adsorbate-free Ru(0001) against model SiOCH (methylated a-SiO2, 2.8 Si-bound CH3 and 1.4 OH per square nanometre), initial uptake of (2,4-dimethylpentadienyl)(ethylcyclopentadienyl)ruthenium after the inhibitor butylphosphonic acid (100 Pa; a layer with a one-molecule gap in each cell wherever it stays, which leaves SiOCH with none), precursor at 10 Pa; transition-state theory on rev-vdW-DF2//r²SCAN+rVV10 (no better than guessing on published processes) (remark: this method missed its lab check on sticking probabilities; first steps on ideal surfaces, not a film's selectivity; one patch of a glass that a learned potential made; the slab may have a lower form; this approach missed its lab check on selectivity; uptake on Ru(0001) is rough; uptake on SiOCH may be too low); log10 of the uptake selectivity for Ru(0001) over SiOCH (ratio of rates) at 250 °C -20.3